## AcOI in P4/nmm
r²SCAN+rVV10 results
electric field gradient V$_{zz}$ at Ac: 26.4 ×10²¹ V/m²
electric field gradient asymmetry η at the actinium nucleus: 0.00
electric field gradient V$_{zz}$ at O: 0.31 ×10²¹ V/m²
electric field gradient asymmetry η at the oxygen nucleus: 0.00
O quadrupolar coupling constant C$_{Q}$ (absolute value): 0.191 MHz
highest zero-field quadrupole resonance frequency of the O nuclei: 0.057 MHz